When the aqueous cleavage of the Si-O bond of Si(OH)2F-OSi(OH)3 (a cluster model of SiO2) by HF (4 further explicit waters, etchant at 1 mol/L, associative path) is calculated with ωB97M-V/SMD//B3LYP-D4 (remark: this method missed its lab check), the Gibbs energy barrier at 25 °C (largest rise from the reactants or any minimum reached first) is 38.4 kJ/mol, the log10 of the Eyring rate per bond in s⁻¹ (25 °C, 1 mol/L of etchant) is 6.1 and the log10 of the second-order Eyring rate constant per bond in L mol⁻¹ s⁻¹ (25 °C, dilute limit) is 6.1.